Simulation summary

Calculations on a W-for-Ta substitution (W_Ta) in NbTaLi2O6 in R3 (sublattice concentration 1/4) with GGA-PBE yield a theoretical widest band gap in the vicinity of the Fermi level of 2.766 eV and a theoretical ε(lowest unoccupied) − ε(highest occupied) of 0.000 eV.

Calculations on a (100) surface slab of silica (about 13 Å thick, with sulfur in place of the outermost oxygen) with r²SCAN yield an electron affinity of 3.58 eV.